We ran a mean-field microkinetic model on optB88-vdW//rev-vdW-DF2 (worse than guessing on published processes) on thermal MoSi₂ ALD on the Si termination of hexagonal MoSi₂(101̄1) with MoO₂Br₂ in the first half-cycle and SiH₃Cl in the second (doses: 10 Pa for 2 s then 100 Pa for 10 s, with 5 s purges) (remark: this model missed its lab check; some by-products' volatility is assumed; saturation is unsure, as dense layers rebuild the surface; no growth of MoSi2, with solid SiO2 favoured; that may be false, as this functional puts deposition too far uphill) and found that its net Mo growth per cycle at 100 °C is 0.00 atoms/nm², its net Si growth per cycle at 100 °C is 0.00 atoms/nm², its net Mo growth per cycle at 300 °C is 0.00 atoms/nm², its net Si growth per cycle at 300 °C is 0.00 atoms/nm², its net Mo growth per cycle at 400 °C is 0.00 atoms/nm² and its net Si growth per cycle at 400 °C is 0.00 atoms/nm².